Simulation summary

crystal, symmetry, system, theory, E(ε) − E(0) [meV atom⁻¹], direction-averaged in-plane stress σip (positive for tension) [GPa]
ordered Ge0.5Si2.5N4, "Pm, No. 6", ε_biax = -3% in the (001) plane, PBEsol, 28.05, -14.16